DFT results

Calculations on rhombohedral PbSn2Au3 (space group R32, no. 155) with r2SCAN+rVV10 yield an atomic volume of 23.4 Å³ per atom.

With SCAN+rVV10, we obtain for cubic RuZrLiAs (space group F-43m, no. 216) an atomic volume of 14.7 Å³ per atom.

With HSEsol, we obtain for orthorhombic Zn2MgLa (space group Amm2, no. 38) an atomic volume of 23.2 Å³ per atom.

Calculations on PdNiGaAl (space group P4mm) with SevenNet-l3i5 (machine-learned potential) (remark: doubtful: it relaxed to a cell whose proportions differ from the given one's by over 8%) yield an atomic volume of 13.6 Å³ per atom.